{"formula": "near-interface C_O with added H in a-SiO2/a-InGaZnO4 (model 2)", "case": "3.4 Å into the amorphous InGaZnO4 from interface 2", "xc": "r2SCAN", "remark": "one site in one model; includes a wider rearrangement of the stack; its depth differs with its charge; the passivant doesn't stay bonded at the defect; an unsure charge correction; not checked against measurements", "H binding energy relative to interstitial H 5.0 Å into a-InGaZnO4, positive if bound, EF at the CBM of a-InGaZnO4 [eV]": -0.10}